DFT results

Au2RbPS4 (space group I222, #23) (in the RbAu2PSe4 lattice) was studied in r2SCAN (remark: without LO-TO splitting), where its highest phonon wavenumber at q = 0 (without LO–TO splitting) equals 493 cm⁻¹. Al2In2PAsSb2 (space group Fmm2) was studied in PET-OMat-S (machine-learned potential) (remark: without LO-TO splitting), where its highest phonon wavenumber at q = 0 (without LO–TO splitting) equals 349 cm⁻¹. ditungsten carbide (space group R-3m, #166) was studied in r2SCAN (remark: without LO-TO splitting), where its highest phonon wavenumber at q = 0 (without LO–TO splitting) equals 683 cm⁻¹. Cu2PS4 (space group I-42m) (+1.2% biaxial strain in the (001) plane) was studied in PBEsol (remark: without LO-TO splitting), where its highest phonon wavenumber at q = 0 (without LO–TO splitting) equals 508 cm⁻¹. Within Stillinger-Weber (force field), ZnCd5SeS3Te2 (space group Cm, #8) (-1% (010) biaxial strain) (remark: without LO-TO splitting) is found to have a highest phonon wavenumber at q = 0 (without LO–TO splitting) of 409 cm⁻¹. Within r2SCAN, InAlBi2 intermetallic (space group I-42d, #122) (remark: without LO-TO splitting) is found to have a highest phonon wavenumber at q = 0 (without LO–TO splitting) of 284 cm⁻¹. Within GFN1-xTB (tight binding), SnCGeSi5 (space group Pmm2, #25) ([001]–[010] shear strain: +2.25%) (remark: without LO-TO splitting) is found to have a highest phonon wavenumber at q = 0 (without LO–TO splitting) of 602 cm⁻¹. CaCu2GeTe4 (space group I-42m, #121) (-2.4% (100) biaxial strain) was studied in HSE06 (remark: without LO-TO splitting), where its highest phonon wavenumber at q = 0 (without LO–TO splitting) equals 240 cm⁻¹. Within PBEsol, Cd3PbSe4 (cadmium lead selenide) (space group R3m, #160) (remark: without LO-TO splitting) is found to have a highest phonon wavenumber at q = 0 (without LO–TO splitting) of 191 cm⁻¹. Within HSE06, KLaSrF6 (space group P3) (remark: without LO-TO splitting) is found to have a highest phonon wavenumber at q = 0 (without LO–TO splitting) of 396 cm⁻¹. Pb2TeBr2 (space group R-3m, #166) (in the Pb2SeBr2 lattice) was studied in LDA (remark: without LO-TO splitting), where its highest phonon wavenumber at q = 0 (without LO–TO splitting) equals 155 cm⁻¹. Within PBEsol, Hf4PtCu (space group P4/mmm) (remark: without LO-TO splitting) is found to have a highest phonon wavenumber at q = 0 (without LO–TO splitting) of 174 cm⁻¹. Within rigid-ion Morse (force field), SnZn4GeO8 (space group F-43m, #216) (remark: without LO-TO splitting) is found to have a highest phonon wavenumber at q = 0 (without LO–TO splitting) of 890 cm⁻¹. Within PBEsol, BaBi2Al2O7 (barium bismuth aluminum oxide) (space group R32, #155) (remark: without LO-TO splitting) is found to have a highest phonon wavenumber at q = 0 (without LO–TO splitting) of 920 cm⁻¹. Ir3Ga2Al intermetallic (space group P4/mmm, #123) (+1.5% biaxial strain parallel to (001), zero out-of-plane strain) was studied in PBEsol (remark: without LO-TO splitting), where its highest phonon wavenumber at q = 0 (without LO–TO splitting) equals 351 cm⁻¹. SrNiF6 (strontium nickel fluoride) (space group R-3m, #166) (at p = 4 GPa) was studied in PBEsol (remark: without LO-TO splitting), where its highest phonon wavenumber at q = 0 (without LO–TO splitting) equals 639 cm⁻¹.